First-principles data

## MoSe2, doped with 10^19.7 cm⁻³ Nb, grown at 800 °C with anion share 1
VASP (PBEsol with hybrid band edges) results
log10 of the holes per cm³: 18.72
acceptor level: 0.147 eV
supersaturation: -0.223 eV

## GaAs doped to 10^19.25 cm⁻³ with beryllium, grown at 550 °C in 10^−1 bar of hydrogen with the anion chemical potential a fraction 0.75 of the way from the anion-poor to the anion-rich limit, and subsequently annealed at 550 °C
VASP (PBEsol with hybrid band edges) results
log10 of the holes per cm³: 19.25
acceptor level: 0.0202 eV
supersaturation: -0.122 eV

## 4H-SiC crystal grown in hydrogen (10^−1 bar, 2200 °C, anion share 1) with Al incorporated at 10^19.5 cm⁻³ and then heat-treated at 1200 °C
VASP (PBEsol) results
remark: hydrogen from H2 or its compound with the anion, whichever gives it the lower chemical potential
log10 of the holes per cm³: 18.75
log10 of the compensating charge per cm³: 15.24
supersaturation: -1.04 eV

## 900 °C-grown Si_(1−x)Ge_x:Ga (x = 8%, Ga concentration 10^19.8 cm⁻³)
VASP (PBEsol with hybrid band edges) results
log10 of the holes per cm³: 19.80
acceptor level: 0.0403 eV
supersaturation: 0.0933 eV